DFT results

Crystal  Space group  Case  experimental value  Method  Result
ilmenite (TiFeO3)  -  +2% biaxial strain in the (0001) plane  unstrained TiFeO3 (ilmenite, R-3): ordered moment = 4 μB (for Fe)  vdW-DF-C09  density of states within about 0.2 eV of the Fermi energy 0.448 states/eV per atom; spin polarization P close to the Fermi level -100 %; largest atomic spin magnetic moment 3.613 μB
calcium yttrium chromium oxide CaY2CrO6  R-3  -3% biaxial strain in the (0001) plane  -  GGA-PBEsol  density of states within about 0.2 eV of the Fermi energy 0.559 states/eV per atom; spin polarization P close to the Fermi level 100 %; largest atomic spin magnetic moment 1.841 μB; strain energy E_s 26.32 meV/atom; mean biaxial stress (tension positive) -11.43 GPa
TiV2N3  I4/mmm  -  -  GGA-PBEsol  density of states within about 0.2 eV of the Fermi energy 0.707 states/eV per atom; Voigt–Reuss–Hill shear modulus 168.2 GPa; E_Hill 429.0 GPa; elastic stiffness constant C11 578.9 GPa; elastic stiffness constant C12 249.6 GPa; elastic stiffness constant C13 154.2 GPa
Pd2Si  P63/mmc  at 6 GPa  -  GGA-PBEsol  density of states within about 0.2 eV of the Fermi energy 0.438 states/eV per atom